First-principles data

C26H24Br2CuN4O8 (space group P-1) by r2SCAN+rVV10 -> nitrogen 2p occupation number per atom 3.7, occupied N 2p band centre relative to the VBM -5.53 eV, hydrogen 1s occupation number per atom 0.6, occupied H 1s band centre relative to the VBM -6.70 eV, copper 3d occupation number per atom 9.3, occupied Cu 3d band centre relative to the VBM -1.91 eV